Simulation summary

Calculations on a single Ru adatom on Au(111) under 1.5% of biaxial tension with r2SCAN+rVV10 yield an energy change on exchange with a top-layer atom of -0.867 eV.
Calculations on Al/Mo(211) (single adatom) with r2SCAN+rVV10 (remark: the slab's magnetism may be an artefact) yield an energy change on exchange with a top-layer atom of 0.477 eV.
Calculations on a single Ta atom adsorbed on the Cu(100) surface at a biaxial tensile strain of 3% with r2SCAN+rVV10 (remark: the adatom is metastable, as it's lower once it enters or rearranges the surface; functionals disagree on its spin) yield an energy change on exchange with a top-layer atom of -1.483 eV.